Calculated properties

With HSE06, we obtain for O9Ti3Y2 (P2_1/m) a computed least direct gap of 4.06 eV.
With r²SCAN+rVV10, we obtain for AuBiO2 (R-3m) a formation energy of -0.74 eV per atom.
With r2SCAN, we obtain for RbKSn4 (Imm2) a share of sunlight that a flat surface absorbs of 54 %, a plasmonic quality −ε1/ε2 at 555 nm of 0.00, a reflectance at 555 nm of 45 %, a transmittance of daylight through a film 10 nm thick of 27 %, a contrast of the reflectance between polarisations at 555 nm of 23 points and a ratio of the second-greatest to the greatest of the three principal plasma energies of 0.95.
With HSE06, we obtain for Li2BaSrN2 (P-3m1) a computed least direct gap of 1.77 eV.
With r2SCAN, we obtain for LiBaF3 (Pm-3m) an electronic permittivity of 2.50, a lowest optical vibration at Γ of 138 cm⁻¹ and a highest vibration at Γ, with the longitudinal shift of 501 cm⁻¹.
Calculations on CuLi2Si2 (I4_1/amd) with PBEsol yield a phonon-limited resistivity at 300 K along the best direction of 9.86 μΩ cm, a ratio of the highest to the lowest resistivity by direction of 1.44, a phonon-limited resistivity at 77 K by Ziman's formula of 0.92 μΩ cm, a rise of the phonon-limited resistivity with temperature at 300 K of 0.42 % per K, a Drude lifetime of the electrons at 300 K of 16.7 fs and a plasma energy in PBEsol of 5.17 eV.
Calculations on Al2LaPd2 (I4/mmm) with r2SCAN yield a net magnetic moment of 0.00 μB per atom.
With r²SCAN+rVV10, we obtain for vacancy-ordered double perovskite Br6HfRb2 a volume of 32.8 Å³ per atom.
With r2SCAN, we obtain for LiBC (P63/mmc) a binding energy of the lowest exciton with the ions' screening of 0.0093 eV, a radius of the lowest exciton with the ions' screening of 50.9 Å, a share by which the ions weaken the lowest exciton's binding of 54 % and a phonon energy under which nine tenths of the ions' screening lies of 158 meV.
With HSE06, we obtain for BiO2Tl (P4mm) a volume of 20.9 Å³ per atom.
With an optimally tuned hybrid with spin-orbit coupling, we obtain for AlCaGeH (P3m1) a computed band gap of 0.94 eV.
With r2SCAN, we obtain for AlFSiSr (P3m1) a formation energy of -1.69 eV per atom.